Calculated properties

We ran r²SCAN on Nb10AgAu (space group C2/m) and found that its mean separation ⟨d⟩ between silver and its 14 closest neighbors is 3.043 Å and its mean separation ⟨d⟩ between gold and its 14 closest neighbors is 3.045 Å.